DFT results

We ran rev-vdW-DF2 on SiP2O7 in Pa-3 (remark: without LO-TO splitting) and found that its highest-frequency Γ mode without LO–TO splitting is 1313 cm⁻¹. In experiments on it, the highest zone-centre phonon is 1234 cm⁻¹ (cubic, polycrystal, Ag mode, Raman spectroscopy).

We ran r2SCAN+D3 on orthorhombic NdScO₃ (neodymium scandate) in Pnma and found that its total (electronic + ionic) dielectric constant is 23. When it is measured, the static permittivity is 27 (perovskite, polycrystal).

When tetragonal Rh₂TiSn in I4/mmm is calculated with optB86b-vdW, the E_f is -0.7 eV atom⁻¹.

We ran r2SCAN0 on tetradymite-type Sb₂Te₂Se and found that its Debye characteristic temperature is 155 K.